First-principles data

We ran r²SCAN+rVV10 on Sr2CeO4 (space group Pbam) and found that its ΔEf is -3.39 eV atom⁻¹.
We ran r²SCAN+rVV10 on Y6TeO12 (space group R-3) and found that its ΔEf is -3.47 eV atom⁻¹.
We ran r²SCAN+rVV10 on CdIn4Sb4S (space group I-4) and found that its ΔEf is -0.24 eV atom⁻¹.
When Mg3Hg2Se5 (space group Imm2) is calculated with r2SCAN meta-GGA, the ΔEf is -0.97 eV atom⁻¹.
When Hf3ZnN (space group Cmcm) is calculated with r2SCAN meta-GGA, the ΔEf is -1.00 eV atom⁻¹.
We ran r2SCAN meta-GGA on BaIn2Pb6 (space group Immm) and found that its ΔEf is -0.16 eV atom⁻¹.
When CaIn2F8 (space group P21/c) is calculated with optB86b-vdW, the ΔEf is -2.95 eV atom⁻¹.
We ran HSE06 hybrid DFT on PaVO5 (space group Pbcm) and found that its ΔEf is -3.09 eV atom⁻¹.